Simulation summary

rev-vdW-DF2 with spin-orbit coupling predicts that a 3-layer stack of H-MoTe2 in AbA BcB CaC stacking (planes listed from the bottom, A/B/C for anions, doped via symmetric top and back gates, Fermi-Dirac smearing of 300 K, atomic coordinates frozen) (remark: not checked against measurements) has a fraction of carriers in layer 1 from the bottom at a hole density of 3×10¹³ cm⁻² of 0.25, a fraction of carriers in layer 2 from the bottom at a hole density of 3×10¹³ cm⁻² of 0.24, a fraction of carriers in layer 3 from the bottom at a hole density of 3×10¹³ cm⁻² of 0.51, a fraction of carriers in layer 1 from the bottom at a hole density of 1×10¹³ cm⁻² of 0.11, a fraction of carriers in layer 2 from the bottom at a hole density of 1×10¹³ cm⁻² of 0.26 and a fraction of carriers in layer 3 from the bottom at a hole density of 1×10¹³ cm⁻² of 0.63.
rev-vdW-DF2 with spin-orbit coupling gives parallel-stacked 3-layer WSe2 with an AbA BcB AbA sequence (planes listed from the bottom, A/B/C for anions, doped via symmetric top and back gates, Fermi-Dirac smearing of 300 K, atomic coordinates frozen) (remark: not checked against measurements) a fraction of carriers in layer 1 from the bottom at a hole density of 3×10¹³ cm⁻² of 0.31, a fraction of carriers in layer 2 from the bottom at a hole density of 3×10¹³ cm⁻² of 0.37, a fraction of carriers in layer 3 from the bottom at a hole density of 3×10¹³ cm⁻² of 0.31, a fraction of carriers in layer 1 from the bottom at a hole density of 1×10¹³ cm⁻² of 0.23, a fraction of carriers in layer 2 from the bottom at a hole density of 1×10¹³ cm⁻² of 0.53 and a fraction of carriers in layer 3 from the bottom at a hole density of 1×10¹³ cm⁻² of 0.23.
r2SCAN+rVV10 gives 4-layer WS2 with AbA BcB AbA BcB stacking (planes listed from the bottom, A/B/C for anions, doped via symmetric top and back gates, Fermi-Dirac smearing of 300 K, atomic coordinates frozen) (remark: not checked against measurements) a fraction of carriers in layer 1 from the bottom at a hole density of 3×10¹³ cm⁻² of 0.17, a fraction of carriers in layer 2 from the bottom at a hole density of 3×10¹³ cm⁻² of 0.34, a fraction of carriers in layer 3 from the bottom at a hole density of 3×10¹³ cm⁻² of 0.30, a fraction of carriers in layer 4 from the bottom at a hole density of 3×10¹³ cm⁻² of 0.19, a fraction of carriers in layer 1 from the bottom at a hole density of 1×10¹³ cm⁻² of 0.12 and a fraction of carriers in layer 2 from the bottom at a hole density of 1×10¹³ cm⁻² of 0.40.
r2SCAN+rVV10 gives a 3-layer stack of BN in Ab Ca Ab stacking (planes listed from the bottom, A/B/C for anions, doped via symmetric top and back gates, Fermi-Dirac smearing of 300 K, atomic coordinates frozen) (remark: not checked against measurements) a fraction of carriers in layer 1 from the bottom at a hole density of 3×10¹³ cm⁻² of 0.32, a fraction of carriers in layer 2 from the bottom at a hole density of 3×10¹³ cm⁻² of 0.35, a fraction of carriers in layer 3 from the bottom at a hole density of 3×10¹³ cm⁻² of 0.32, a fraction of carriers in layer 1 from the bottom at a hole density of 1×10¹³ cm⁻² of 0.22, a fraction of carriers in layer 2 from the bottom at a hole density of 1×10¹³ cm⁻² of 0.56 and a fraction of carriers in layer 3 from the bottom at a hole density of 1×10¹³ cm⁻² of 0.22.